First-principles data

HSEsol run on NbMoCo4 (P-3m1, no. 164) (remark: doubtful) finished: net magnetic moment μ = 1.4 Bohr magnetons per atom
r2SCAN+SOC run on La2YSc (R3m, no. 160) finished: density of electronic states g(E) within roughly 0.2 eV on either side of the Fermi level = 1.435 states/eV per atom, ⟨v_F⟩ = 2.236 10⁵ m/s
r2SCAN+D3(BJ) run on Cu8P (I4/mmm, no. 139) finished: formation energy per atom = 0.0 eV per atom
PBEsol run on BeCuAgCl4 (I-4) finished: total (electronic + ionic) dielectric constant = 6